First-principles data

* isolated neutral Kr–Tl atom pair, most stable electronic state found: scalar-relativistic r²SCAN HOMO energy at 0.8 Å -2.62 eV, HOMO energy at 0.9 Å -2.48 eV, HOMO energy at 1 Å -2.48 eV, HOMO energy at 1.1 Å -2.54 eV, HOMO energy at 1.2 Å -2.61 eV, HOMO energy at 1.3 Å -2.64 eV
* isolated neutral S–Ar atom pair, most stable electronic state found: scalar-relativistic r²SCAN HOMO energy at 1 Å -3.92 eV, HOMO energy at 1.1 Å -4.19 eV, HOMO energy at 1.2 Å -4.48 eV, HOMO energy at 1.3 Å -4.76 eV, HOMO energy at 1.4 Å -5.02 eV, HOMO energy at 1.5 Å -5.22 eV
* isolated neutral Hf–Re atom pair, most stable electronic state found: scalar-relativistic r²SCAN HOMO energy at 1.6 Å -4.13 eV, HOMO energy at 1.8 Å -4.20 eV, HOMO energy at 2 Å -3.71 eV
* isolated neutral Be–Al atom pair, most stable electronic state found: scalar-relativistic r²SCAN HOMO energy at 0.05 Å -8.13 eV, HOMO energy at 0.07 Å -7.82 eV, HOMO energy at 0.1 Å -7.51 eV, HOMO energy at 0.125 Å -7.37 eV, HOMO energy at 0.15 Å -7.31 eV, HOMO energy at 0.2 Å -7.23 eV
* isolated neutral O–Ag atom pair, most stable electronic state found: scalar-relativistic r²SCAN HOMO energy at 0.2 Å -5.74 eV, HOMO energy at 0.25 Å -5.28 eV, HOMO energy at 0.3 Å -5.45 eV, HOMO energy at 0.35 Å -5.67 eV, HOMO energy at 0.4 Å -5.75 eV, HOMO energy at 0.45 Å -5.87 eV
* isolated neutral W–Tl atom pair, most stable electronic state found: scalar-relativistic r²SCAN HOMO energy at 0.45 Å -1.97 eV, HOMO energy at 0.5 Å -3.76 eV, HOMO energy at 0.6 Å -4.15 eV, HOMO energy at 0.7 Å -4.61 eV, HOMO energy at 0.8 Å -4.44 eV, HOMO energy at 0.9 Å -4.33 eV
* an isolated pair of neutral Be and Cu atoms, lowest electronic state found: scalar-relativistic r²SCAN HOMO energy at 0.35 Å -5.15 eV, HOMO energy at 0.4 Å -5.09 eV, HOMO energy at 0.45 Å -5.01 eV, HOMO energy at 0.5 Å -4.91 eV, HOMO energy at 0.6 Å -4.70 eV, HOMO energy at 0.7 Å -4.11 eV
* isolated neutral Ti–Br atom pair, most stable electronic state found: scalar-relativistic r²SCAN HOMO energy at 2 Å -3.42 eV, HOMO energy at 2.2 Å -3.82 eV
* isolated neutral Ar–Kr atom pair, most stable electronic state found: scalar-relativistic r²SCAN HOMO energy at 0.5 Å -3.91 eV, HOMO energy at 0.6 Å -3.84 eV, HOMO energy at 0.7 Å -4.39 eV, HOMO energy at 0.8 Å -3.67 eV, HOMO energy at 0.9 Å -2.30 eV, HOMO energy at 1 Å -2.60 eV
* isolated neutral Ne–Sn atom pair, most stable electronic state found: scalar-relativistic r²SCAN HOMO energy at 1.8 Å -4.07 eV, HOMO energy at 2 Å -4.13 eV, HOMO energy at 2.2 Å -4.20 eV, HOMO energy at 2.4 Å -4.26 eV, HOMO energy at 2.6 Å -4.31 eV, HOMO energy at 2.8 Å -4.34 eV
* isolated neutral Cr–As atom pair, most stable electronic state found: scalar-relativistic r²SCAN HOMO energy at 2 Å -5.27 eV, HOMO energy at 2.2 Å -5.28 eV
* isolated neutral Sc–Ta atom pair, most stable electronic state found: scalar-relativistic r²SCAN HOMO energy at 0.7 Å -5.99 eV, HOMO energy at 0.8 Å -5.36 eV, HOMO energy at 0.9 Å -5.08 eV, HOMO energy at 1 Å -4.91 eV, HOMO energy at 1.1 Å -3.86 eV, HOMO energy at 1.2 Å -3.55 eV
* isolated neutral As–Te atom pair, most stable electronic state found: scalar-relativistic r²SCAN HOMO energy at 0.8 Å -2.44 eV, HOMO energy at 0.9 Å -2.43 eV, HOMO energy at 1 Å -2.51 eV, HOMO energy at 1.1 Å -2.62 eV, HOMO energy at 1.2 Å -2.75 eV, HOMO energy at 1.3 Å -2.88 eV
* isolated neutral Zn–Pb atom pair, most stable electronic state found: scalar-relativistic r²SCAN HOMO energy at 2.4 Å -4.44 eV
* an isolated pair of neutral V and Rb atoms, lowest electronic state found: scalar-relativistic r²SCAN HOMO energy at 2 Å -2.28 eV, HOMO energy at 2.2 Å -2.23 eV, HOMO energy at 2.4 Å -1.96 eV, HOMO energy at 2.6 Å -2.90 eV, HOMO energy at 2.8 Å -2.77 eV
* an isolated pair of neutral F and Ni atoms, lowest electronic state found: scalar-relativistic r²SCAN HOMO energy at 0.9 Å -5.28 eV, HOMO energy at 1 Å -5.24 eV, HOMO energy at 1.1 Å -5.19 eV, HOMO energy at 1.2 Å -5.19 eV, HOMO energy at 1.3 Å -5.22 eV, HOMO energy at 1.4 Å -5.20 eV
* isolated neutral Ar–Ba atom pair, most stable electronic state found: scalar-relativistic r²SCAN HOMO energy at 1.2 Å -2.46 eV, HOMO energy at 1.3 Å -2.22 eV, HOMO energy at 1.4 Å -2.54 eV, HOMO energy at 1.5 Å -2.11 eV, HOMO energy at 1.6 Å -2.85 eV, HOMO energy at 1.8 Å -2.85 eV
* isolated neutral Ga–Lu atom pair, most stable electronic state found: scalar-relativistic r²SCAN HOMO energy at 0.8 Å -4.07 eV, HOMO energy at 0.9 Å -3.71 eV, HOMO energy at 1 Å -3.99 eV, HOMO energy at 1.1 Å -3.84 eV, HOMO energy at 1.2 Å -3.72 eV, HOMO energy at 1.3 Å -3.61 eV
* isolated neutral Ti–Os atom pair, most stable electronic state found: scalar-relativistic r²SCAN HOMO energy at 0.7 Å -3.16 eV, HOMO energy at 0.8 Å -3.71 eV, HOMO energy at 0.9 Å -3.76 eV, HOMO energy at 1 Å -3.67 eV, HOMO energy at 1.1 Å -3.60 eV, HOMO energy at 1.2 Å -3.59 eV
* isolated neutral C–Nb atom pair, most stable electronic state found: scalar-relativistic r²SCAN HOMO energy at 1.5 Å -3.79 eV
* an isolated pair of neutral Xe and Re atoms, lowest electronic state found: scalar-relativistic r²SCAN HOMO energy at 0.9 Å -4.23 eV, HOMO energy at 1 Å -4.36 eV, HOMO energy at 1.1 Å -4.33 eV, HOMO energy at 1.2 Å -4.36 eV, HOMO energy at 1.3 Å -4.87 eV, HOMO energy at 1.4 Å -4.82 eV
* isolated neutral Ti–Cr atom pair, most stable electronic state found: scalar-relativistic r²SCAN HOMO energy at 1.1 Å -2.73 eV, HOMO energy at 1.2 Å -2.20 eV, HOMO energy at 1.3 Å -3.13 eV, HOMO energy at 1.4 Å -3.31 eV, HOMO energy at 1.5 Å -3.20 eV, HOMO energy at 1.6 Å -2.95 eV
* isolated neutral Ti–Nb atom pair, most stable electronic state found: scalar-relativistic r²SCAN HOMO energy at 0.6 Å -3.39 eV, HOMO energy at 0.7 Å -3.27 eV, HOMO energy at 0.8 Å -3.26 eV, HOMO energy at 0.9 Å -4.59 eV, HOMO energy at 1 Å -4.86 eV, HOMO energy at 1.1 Å -4.64 eV
* isolated neutral C–Mn atom pair, most stable electronic state found: scalar-relativistic r²SCAN HOMO energy at 0.8 Å -2.36 eV, HOMO energy at 0.9 Å -3.61 eV, HOMO energy at 1 Å -3.87 eV, HOMO energy at 1.1 Å -4.16 eV, HOMO energy at 1.2 Å -4.44 eV, HOMO energy at 1.3 Å -4.69 eV
* an isolated pair of neutral Co and Ir atoms, lowest electronic state found: scalar-relativistic r²SCAN HOMO energy at 0.35 Å -5.67 eV, HOMO energy at 0.4 Å -5.13 eV, HOMO energy at 0.45 Å -4.96 eV, HOMO energy at 0.5 Å -4.65 eV, HOMO energy at 0.6 Å -5.17 eV, HOMO energy at 0.7 Å -4.92 eV
* isolated neutral P–Ni atom pair, most stable electronic state found: scalar-relativistic r²SCAN HOMO energy at 0.5 Å -6.15 eV, HOMO energy at 0.6 Å -6.71 eV, HOMO energy at 0.7 Å -5.24 eV, HOMO energy at 0.8 Å -4.98 eV, HOMO energy at 0.9 Å -5.08 eV, HOMO energy at 1 Å -5.37 eV
* an isolated pair of neutral Li and C atoms, lowest electronic state found: scalar-relativistic r²SCAN HOMO energy at 0.05 Å -10.74 eV, HOMO energy at 0.07 Å -10.53 eV, HOMO energy at 0.1 Å -10.06 eV, HOMO energy at 0.125 Å -9.67 eV, HOMO energy at 0.15 Å -9.35 eV, HOMO energy at 0.2 Å -8.99 eV
* an isolated pair of neutral S and Br atoms, lowest electronic state found: scalar-relativistic r²SCAN HOMO energy at 1.1 Å -3.17 eV, HOMO energy at 1.2 Å -3.38 eV, HOMO energy at 1.3 Å -3.64 eV, HOMO energy at 1.4 Å -3.94 eV, HOMO energy at 1.5 Å -4.24 eV, HOMO energy at 1.6 Å -4.55 eV
* isolated neutral B–Sn atom pair, most stable electronic state found: scalar-relativistic r²SCAN HOMO energy at 1.5 Å -5.65 eV, HOMO energy at 1.6 Å -5.41 eV, HOMO energy at 1.8 Å -5.15 eV, HOMO energy at 2 Å -5.34 eV
* isolated neutral Cr–Zr atom pair, most stable electronic state found: scalar-relativistic r²SCAN HOMO energy at 0.6 Å -3.05 eV, HOMO energy at 0.7 Å -2.75 eV, HOMO energy at 0.8 Å -2.80 eV, HOMO energy at 0.9 Å -4.36 eV, HOMO energy at 1 Å -5.26 eV, HOMO energy at 1.1 Å -3.97 eV
* an isolated pair of neutral In and I atoms, lowest electronic state found: scalar-relativistic r²SCAN HOMO energy at 0.8 Å -3.14 eV, HOMO energy at 0.9 Å -2.63 eV, HOMO energy at 1 Å -2.88 eV, HOMO energy at 1.1 Å -3.25 eV, HOMO energy at 1.2 Å -3.56 eV, HOMO energy at 1.3 Å -3.79 eV
* isolated neutral Mg–Pt atom pair, most stable electronic state found: scalar-relativistic r²SCAN HOMO energy at 0.25 Å -3.37 eV, HOMO energy at 0.3 Å -3.29 eV, HOMO energy at 0.35 Å -3.96 eV, HOMO energy at 0.4 Å -3.96 eV, HOMO energy at 0.45 Å -4.31 eV, HOMO energy at 0.5 Å -4.70 eV